First-principles data

PET-OMAD-S (machine-learned potential) run on La4Pt3Zn [Pmm2], Cd substituting for Zn, 1 in 4 finished: substitution energy = 0.25 eV
SCAN+rVV10 run on MgYAu2 [P63/mmc], Pb on the Mg site (PbMg), substituted fraction x = 1/8 (remark: doubtful: it includes the strain energy of another functional's geometry) finished: substitution energy = 0.87 eV
PET-OMat-S (machine-learned potential) run on Zr2ZnAl [I4/mmm], Ga on the Al site (GaAl), substituted fraction x = 1/8 finished: substitution energy = -0.23 eV
PET-MAD-S 1.6 (machine-learned potential) run on Mg3TiZn8 [P3m1], In on the Mg site (InMg) (next to 4 Mg and 12 Zn), substituted fraction x = 1/9 finished: substitution energy = 0.43 eV